Simulation summary

Y₄HfC₃N₂ in Cm, no. 8 / HSE06 (remark: doubtful: it includes the strain energy of another functional's geometry) / formation energy referenced to the I4/m phases of Y₄HfN₅ and Y₄HfC₅ -5.027 meV per atom